## wurtzite ZnO (P63mc), Rh on Zn's site, charge 0, spin 3/2, about C3v symmetry, nucleus: Zn with 4 O at 1.96 to 1.98 Å, 3.27 Å from the atom with the most spin, mean of 6 alike
DD-PBE0 on HSE06 geometries results
remark: the isotropic part lacks core polarization
isotropic part of the zinc-67 hyperfine coupling: -0.79 MHz
axial hyperfine parameter b(⁶⁷Zn) (where A∥ = a + 2b): -0.19 MHz